Simulation summary

amorphous InGaZnO4 generated with a cooling rate of 270 K/ps, O atom (bonded to 1 Ga and 3 Zn; 3.05 Å from the defect) at an O vacancy holding one H (charge -1; as H on metal; the missing O was bonded to 2 In and 2 Zn; nearest metals Zn at 1.9 Å, In at 2.0 Å, In at 2.5 Å, Zn at 2.8 Å and In at 3.5 Å) / r2SCAN (remark: not checked against measurements; a learned potential made the glass; metals trap two of the electrons, and in HSE06 such forms are almost never as stable as charge +1; includes a lasting rearrangement of the glass; without the cell's charged background, about 0.2 eV higher per unit of positive charge; with the core hole its sign may differ) / initial-state O 1s core-level shift (CLS) from the mean O binding energy in the defect-free film 0.14 eV / ΔE_B(O 1s, initial state) with respect to the same site in the defect-free cell -0.10 eV